amorphous InGaZnO4 (cooled at 270 K/ps), O atom (bonded to 2 In and 1 Zn; to 3 In and 1 Zn without the defect; 2.75 Å from the defect) at an O vacancy holding one H (charge +1; as H on metal; the missing O was bonded to 2 In, 1 Ga and 1 Zn; nearest metals Ga at 1.8 Å, Zn at 2.2 Å, In at 2.6 Å, In at 2.8 Å and Ga at 3.3 Å)
functional: r²SCAN
remark: such values missed their lab check; a learned potential made the glass
C_Q (e²qQ/h) of ¹⁷O: -3.61 MHz
electric field gradient asymmetry parameter: 0.06